crystal	method	heat of formation [eV/atom]	measured
wurtzite MgTe	PET-OMAD-S (machine-learned potential)	-0.83	formation enthalpy -209.3 kJ/mol (wurtzite, 298 K)